Simulation summary

the reaction Rh(C2H4)2(acac)* → Rh(C2H4)2* + acac* on Rh(111) precovered with 10.2 H per nm² (1.57 nm² cell, acac: acetylacetonate) was studied in optB88-vdW//rev-vdW-DF2 (remark: the same calculation in rev-vdW-DF2 missed its lab check on clean surfaces' barriers; any barrier to entering the layer is left out), where its transition-state energy referenced to the vapor-phase reactant equals -1.66 eV.